Mn on Si's site in beta-Si3N4 in P63/m (charge +1, spin 1, about Cs symmetry, nucleus: Si with 4 N at 1.72 to 1.75 Å, 2.95 Å from the atom with the most spin, mean of 2 alike) was studied in DD-PBE0 on HSE06 geometries (remark: the isotropic part lacks core polarization), where its A_iso(²⁹Si) equals -7.63 MHz and its A_dip(²⁹Si) (A∥ = A_iso + 2A_dip) equals -1.08 MHz.

The aluminum–sulfur complex (Al(Si)–S(Si)) in Si-I (charge 0, spin 1/2, about Cs symmetry, nucleus: Si with 4 Si at 2.35 to 2.36 Å, 3.66 Å from the atom with the most spin) was studied in DD-PBE0 on HSE06 geometries (remark: the isotropic part lacks core polarization), where its A_iso(²⁹Si) equals -18.1 MHz and its A_dip(²⁹Si) (A∥ = A_iso + 2A_dip) equals -1.16 MHz.

The vacancy–vacancy complex (V(C)–V(C)) in 4H-SiC in P63mc, #186 (4H polytype, charge +1, spin 1/2, on the hexagonal site of C and the quasi-cubic site of C, about Cs symmetry, nucleus: Si with 4 C at 1.88 to 1.92 Å, 3.09 Å from the atom with the most spin, mean of 2 alike) was studied in PBEsol on HSE06 geometries (remark: the isotropic part lacks core polarization), where its A_iso(²⁹Si) equals -8.71 MHz and its A_dip(²⁹Si) (A∥ = A_iso + 2A_dip) equals -0.98 MHz.

The vacancy–vacancy complex (V(O)–V(O)) in sinoite (Si2N2O) (charge -1, spin 1/2, about Cs symmetry, nucleus: Si with 1 O at 1.64 Å and 3 N at 1.72 to 1.74 Å, 3.07 Å from the atom with the most spin, mean of 2 alike) was studied in r2SCAN on HSE06 geometries (remark: the isotropic part lacks core polarization), where its A_iso(²⁹Si) equals -14.9 MHz and its A_dip(²⁹Si) (A∥ = A_iso + 2A_dip) equals -0.67 MHz.